When the reaction HfCp(NMe2)3 → C11H22HfN3* + H* (by C-H scission; HfCp(NMe2)3 = (cyclopentadienyl)tris(dimethylamido)hafnium) at a full inhibitor layer of butanethiol (bound by BuSH → C4H9* + S* + ½ H2; 2.7 per nm²) on pristine W(110) (A = 1.48 nm² per cell) is calculated with optB88-vdW//r²SCAN+rVV10 (remark: not checked against measurements; an unconfirmed saddle; the inhibitors move aside, over an unknown barrier), the transition-state energy (relative to the separated reactants) is 0.42 eV, the activation barrier (from the adsorbed state) is 1.56 eV and the shift of the transition-state energy by the inhibitor (inhibited less uninhibited surface, each at its best site) is 2.95 eV. When 1T-HfS<sub>2</sub> (monolayer, free-standing), defect: Sb adatom is calculated with rev-vdW-DF2 (remark: not checked against measurements), the formation energy when neutral (from solid Sb) is 2.09 eV. We ran ωB97M-V//ωB97X-D3(BJ) on gaseous ZrMeF (name: fluoro(methyl)zirconium) (remark: a ground state's spin is unsure) and found that its ground-state spin multiplicity is 3. When interstitial H in amorphous In2O3 (180-atom sample no. 5) is calculated with HSE06 (relaxed in HSE06) + transition-state theory with r²SCAN prefactors (remark: a learned potential made the glass; the activation energy is too high, to judge by measurements), the activation energy of the defect's diffusivity (charge +1, 100 to 400 °C) is 1.29 eV and the log10 of the diffusivity's Arrhenius prefactor in cm²/s (charge +1, 100 to 400 °C) is -0.9.